{"compound": "O vacancy with added F near the interface of Al2O3 on As-terminated In0.5Ga0.5As(001)", "system": "1.0 Å into the amorphous Al2O3 from interface 1, the upper As-terminated (001) face of In0.5Ga0.5As against Al2O3", "method": "hybrid DFT (HSE06)", "remark": "one site in one model; shallow levels aren't counted", "stable charge across the gap of In0.5Ga0.5As [e]": 1}
{"compound": "4H-CSi", "space_group": "P6₃mc", "system": "Hf_C, polytype 4H, h site, charge q = +2, relaxed off-site into a configuration resembling Hf_i–V_C, free-carrier scattering omitted, directional average", "method": "r²SCAN + T-matrix and Boltzmann transport", "remark": "this method missed its lab check on dopants that give free carriers; the defect's scattering is probably a little low", "threshold defect concentration (lowering the lattice thermal conductivity at 300 K by 10%) [cm⁻³]": 7.3e+17, "threshold defect concentration (lowering the lattice thermal conductivity at 300 K by 50%) [cm⁻³]": 1.5e+19}
{"compound": "Mo", "space_group": "Im-3m", "system": "diffusion of interstitial chlorine, Cl in 5-fold Mo coordination at the rate-determining saddle point for three-dimensional diffusion", "method": "DFT (r2SCAN)", "Bader charge of Cl [e]": -0.98, "Bader volume of Cl [Å³]": 12.8}
{"compound": "substrate-free ZrO₂ film with a thickness of 6 cation layers, cut parallel to the (001) plane of the polar Pca21 crystal", "system": "bulk P ∥ c, 1×2 cell, 3 × [F⁻(ads) on the +P face, substitutional F_O on the −P face] per 53 Å² cell", "method": "r²SCAN on r²SCAN+rVV10 geometries", "remark": "not checked against measurements; includes the effect of the field from its faces' net charge; rough, as the bare film leaves this phase", "energy change from the bare film (per pair of charges put on the faces, taking up HF and giving off H2O, negative if favorable) [eV]": -2.641}
{"compound": "amorphous Al₂O₃ film with TiN(001) top and bottom electrodes", "system": "O atom (bonded to 3 Al at 1.80 to 2.02 Å and 1 Ti at 2.10 Å; 2.0 Å into the amorphous Al2O3 from the electrode's outer plane) in a stack", "method": "DFT (r2SCAN)", "remark": "one small model of the interface; the stack has a lower, rebuilt form", "Bader charge of O (ground state) [e]": -1.67, "gain of electrons on the atom with a core hole (in the bands within about 1 eV of the Fermi level)": 0.00}
{"compound": "Ru(C6H6)(tmm) adsorbed on Ru(0001) precovered with 12.6 O per nm²", "system": "1.59 nm² cell, tmm: trimethylenemethane", "method": "rev-vdW-DF2", "remark": "this method missed its lab check on clean surfaces; includes a transfer of charge that depends on the cell, and is probably overstated", "adsorption energy (negative if bound) [eV]": -0.99}
{"compound": "amorphous InGaZnO4 of low density (4.75 g/cm³)", "system": "O atom (bonded to 1 In and 2 Zn; 2.85 Å from the defect) at an O vacancy holding two H (charge 0; as two H on metals; the missing O was bonded to 1 Ga and 2 Zn; nearest metals Ga at 1.8 Å, Zn at 2.0 Å, Zn at 2.8 Å, In at 2.9 Å and Ga at 3.7 Å)", "method": "DFT (r2SCAN)", "remark": "not checked against measurements; a learned potential made the glass; with the core hole its sign may differ", "initial-state O 1s binding-energy shift (relative to its element's mean in the defect-free film) [eV]": -0.41, "initial-state O 1s binding-energy shift (relative to the same atom without the defect) [eV]": 0.13}
{"compound": "SiO2 on the polar faces of Al0.25Ga0.75N", "system": "O atom (bonded to 2 Si at 1.71 to 1.73 Å and 1 Ga at 2.22 Å; 1.4 Å into the amorphous SiO2 from the interface at the metal face (0001) of Al0.25Ga0.75N) in a stack", "method": "hybrid DFT (HSE06)", "remark": "one small model of the interface", "intrinsic-atomic-orbital (IAO) charge of O (ground state) [e]": -0.83}
{"compound": "the gas-phase dissociation FeBr(CO)2⁺ → Fe(CO)2⁺ + Br", "method": "ωB97M-V//ωB97X-D3(BJ)", "remark": "not checked against measurements", "dissociation energy at 0 K [eV]": 2.22}
{"compound": "elementary step NH₃* + Br* → NH₂* + HBr* on β-Mo₂N(001) with mixed Mo/N termination", "method": "harmonic transition-state theory on rev-vdW-DF2", "remark": "this method missed its lab check on barriers", "log10 of the backward rate constant in s⁻¹ (300 °C, per site at unit coverages)": 12.1}
{"compound": "Pt", "space_group": "Fm-3m", "system": "atomic hydrogen adsorbed on the (111) surface, stepped (332) slab, no reconstruction, step type: B (close-packed, triangular microfacet), terrace width: 12.8 Å, coverage: 1 H per 8.3 Å of step, site: step, bonded neighbors: 1 edge Pt", "method": "DFT-PBEsol", "remark": "not checked against measurements; on a coarse k-mesh; may be a saddle", "energy above its best site at the step [eV]": 0.12}
{"compound": "h-BN-like AlN with 41.7% Sc substitution on the cation sublattice, layers constrained to be planar", "system": "εxx = εyy = -2% referred to the wurtzite phase's (0001) plane, one SQS realization, Al₂₈Sc₂₀N₄₈", "method": "DFT (r2SCAN)", "remark": "not checked against measurements", "energy relative to the wurtzite film [meV per formula unit]": 330.9}
{"compound": "N₂* dissociation to 2 N* on Ni(111)", "method": "rev-vdW-DF2", "remark": "this method missed its lab check", "activation barrier from the adsorbed reactant [eV]": 1.95, "energy of the transition state relative to the gas-phase reactant [eV]": 1.42}
{"compound": "1L-NbOBr₂ in the NbOI₂-type phase", "system": "non-polar counterpart constrained to the polar unit cell, with +1% strain applied biaxially", "method": "DFT (LDA)", "remark": "not checked against measurements", "energy relative to the polar form [meV per 8-atom cell]": 9.94}
{"compound": "α-cristobalite SiO2(101) with 4.9 Si-CH3 per nm²", "system": "Cl atom (bonded to Al; one of 3 alike) of intact adsorbed AlCl3, coverage 0.61 per nm²", "method": "r²SCAN ΔSCF on r²SCAN+rVV10 geometries", "remark": "not checked against measurements", "core-level Cl 2p3/2 binding-energy shift (relative to Cl bonded to Al in gaseous AlCl3) [eV]": -2.47, "initial-state part of the Cl 2p3/2 shift (relative to Cl bonded to Al in gaseous AlCl3) [eV]": -1.60, "final-state (screening) part of the Cl 2p3/2 shift (relative to Cl bonded to Al in gaseous AlCl3) [eV]": -0.87}
{"compound": "the aqueous conversion of [La(HO2)(H2O)7]²⁺ (distorted capped square antiprismatic, singlet, ligand bound by 1 O and 1 OH, protonated at coordinated O) to [La(HO2)(H2O)6]²⁺ (dodecahedral, singlet, ligand bound by 1 O and 1 OH, protonated at coordinated O)", "system": "balanced by liquid water; ligand, in any protonation state: peroxide", "method": "r²SCAN-D4/SMD//B3LYP-D4 with no outer waters", "remark": "not checked against measurements", "standard Gibbs energy change at 25 °C [kJ/mol]": 1.5}